Computed values

bare θ-TaN(0001), ending in Ta, surface Ta atom (bonded to H and 3 N, and to S of the adsorbate; level with the adsorbate-free surface's top heavy atom) beside reacted EtSH (split into C2H5 (on Ta), S (on Ta) and H (on Ta)), coverage 1.12 per nm² by RPBE ΔSCF on r²SCAN+rVV10 geometries (remark: its lab check passed, but had no case like this; the surface is metastable, as it has a lower form; its calibration, in a metal, may not carry over; other products may be lower) => binding energy of the Ta 4f7/2 photoemission line (zero at the Fermi level, calibrated using one measured line) 22.82 eV